First-principles data

According to transition-state theory on rev-vdW-DF2//r2SCAN+rVV10, the etch step *InF3 + *O + HF(g) + H2O(g) → *InF3-F + *O-H + H2O(g) (HF splitting its H-F bond over InF3 and O, with H2O as the proton's relay) on fluorinated bixbyite-phase In₂O₃(111), surface F density 10.1 nm⁻² (at a site with one In that starts bonded to O at 2.09, O at 2.17, O at 2.29, F at 2.11, F at 2.16 and F at 2.24 Å, 1.78 nm² cell) (remark: not checked against measurements; a higher saddle may lie on the way; a lower path may exist; a surface atom is also pulled from its site; the products lie above the transition state; the surface has many forms, and lower ones may exist) has a log10 of the elementary-step rate constant in s⁻¹ from the adsorbed state at T = 25 °C of -6.5, a log10 of the elementary-step rate constant in s⁻¹ from the adsorbed state at T = 250 °C of 1.9 and a log10 of the elementary-step rate constant in s⁻¹ from the adsorbed state at T = 600 °C of 6.3. At the detailed balance with unit sticking on RPBE//rev-vdW-DF2 level, AlCl adsorbed on Al-terminated NiAl(100) (remark: the same calculation in rev-vdW-DF2 missed its lab check on binding energies) shows a desorption rate constant at 200 °C, log10(k/s⁻¹) of -9.8, a desorption rate constant at 300 °C, log10(k/s⁻¹) of -5.3 and a desorption rate constant at 400 °C, log10(k/s⁻¹) of -2.2. According to HSE06, the Sr–Ta complex (SrHf–TaHf) in monoclinic hafnium oxide in P2₁/c (charge 0, spin 1/2, about C1 symmetry, nucleus: Sr with 7 O at 2.32 to 2.47 Å, part of the defect, 2.37 Å from the atom with the most spin) has a net spin within the atom's Voronoi cell of 0.017 electrons, a s contribution to the site's PAW-sphere spin magnetisation of 0.007 electrons, an atomic p spin population ρp (PAW sphere) of 0.010 electrons, an atomic d spin population ρd (PAW sphere) of 0.009 electrons and an atomic f spin population ρf (PAW sphere) of 0.002 electrons. According to RPBE at r2SCAN's lattice, the C–S complex (CN–SN) in wurtzite aluminum nitride (charge 0, Cs symmetry, atom: the defect's C, with 4 Al as neighbours) has a highest single-atom vibrational wavenumber with all other atoms frozen of 776 1/cm.